interstitial H in amorphous In-Ga-Mg-O with an In:Ga:Mg atomic ratio of 1:1:1, charge +1, as a hydroxyl whose O is bonded to Mg at 1.99 Å, In at 2.17 Å, In at 2.19 Å, with the next O 1.72 Å from H | r2SCAN (remark: a learned potential made the glass; this method's wavenumbers just missed their lab check) | harmonic O-H stretch wavenumber: 3143 cm-1 | O-H bond length: 0.994 Å | Bader charge of H: 0.62 e
interstitial H in amorphous In-Ge oxide (In:Ge = 5:1), charge -1, as a hydroxyl whose O is bonded to In at 2.22 Å, In at 2.31 Å, In at 2.41 Å, with the next O 2.11 Å from H | r2SCAN (remark: a learned potential made the glass; this method's wavenumbers just missed their lab check) | harmonic O-H stretch wavenumber: 3665 cm-1 | O-H bond length: 0.970 Å | Bader charge of H: 0.58 e